Computed values

crystal	method	remark	ρ [g/cm³]
a-Al-Nb-Ti-O (cation ratio Al:Nb:Ti = 50:35:15)	r2SCAN+rVV10	a learned potential made the glass	3.95